DFT results

- SrZrRh2 in P4/mmm: r2SCAN unscreened free-carrier plasma energy ħω_p 4.13 eV, lowest plasmon energy ħω_pl 10.88 eV, −ε′/ε″ (633 nm) 0.11, absorptance averaged over the solar spectrum in the opaque limit 43 %, fraction of daylight transmitted by a 10-nm-thick film 34 %, hyperbolic bandwidth 0.00 eV
- YMg4Al2 intermetallic in Cmmm, orthorhombic: r2SCAN unscreened free-carrier plasma energy ħω_p 5.09 eV, minimum unscreened plasma energy over polarizations 4.99 eV, lowest plasmon energy ħω_pl 12.30 eV, −ε′/ε″ (633 nm) 0.51, absorptance averaged over the solar spectrum in the opaque limit 32 %, fraction of daylight transmitted by a 10-nm-thick film 17 %